Simulation summary

DFT (r2SCAN) gives Mo5Al2C3 (R-3m) a calculated bandgap energy of 0.00 eV. vdW-DF-C09 predicts that Cd2ScPd3 (P4/mmm) has a calculated bandgap energy of 0.00 eV. DFT-PBEsol predicts that Ca2Co3PdGe2P2 (C2) has a calculated bandgap energy of 0.00 eV. hybrid DFT (HSE06) gives SrYLuF8 (C2/m) (remark: doubtful: the cells may differ in a second way, such as a distortion that only some of them made, so their differences needn't come from the stated change) a calculated bandgap energy of 9.43 eV. DFT (r2SCAN) predicts that monoclinic scandium sesquioxide has a calculated bandgap energy of 4.03 eV. As measured, Sc2O3 (Ia-3) has a band gap of 6.0 eV (approximate). DFT (LDA) predicts that CoNiCl6 (P-31m) (uniaxial strain ε = +3% along [0001]) has a calculated bandgap energy of 0.00 eV. HSEsol+SOC gives trilead tetraoxide (Pb3O4) (Pbam) a calculated bandgap energy of 1.92 eV. Measurements on Pb3O4 (red lead, P42/mbc) find a band gap of 2.25 eV. DFT (r2SCAN) predicts that RuCoIr6 (P4/mmm) (pressure: 10 GPa) has a calculated bandgap energy of 0.00 eV. EV93 predicts that carbon dioxide (CO2) (P42/mnm) (pressure: 4 GPa) has a calculated bandgap energy of 7.23 eV. DFT (LDA) predicts that C2H6Hg (P21/c) has a calculated bandgap energy of 4.30 eV. hybrid DFT (HSE06) predicts that In2Ga2P3As (P3m1) has a calculated bandgap energy of 0.99 eV. r2SCAN50 gives ordered ZnS0.5Te0.5 (I-42d) a calculated bandgap energy of 5.00 eV. Measurements on ZnS0.5Te0.5 (alloy) find a band gap of 2.36 eV.